Simulation summary

Pt8PI (space group P-4) was studied in PET-OMat-S (machine-learned potential) (remark: doubtful: it relaxed to a cell whose proportions differ from the given one's by over 8%), where its E_f equals 0.09 eV per atom. A sheet of ZnGeCl6 was studied in PBE+SOC (remark: doubtful: it includes the strain energy of another functional's geometry), where its E_f equals -0.96 eV per atom. Tl2ClBr (space group P4/mmm) was studied in revPBE (remark: doubtful: it includes the strain energy of another functional's geometry), where its E_f equals -0.89 eV per atom. Within r2SCAN, Cu3S2Se (space group P3m1) is found to have an E_f of -0.25 eV per atom.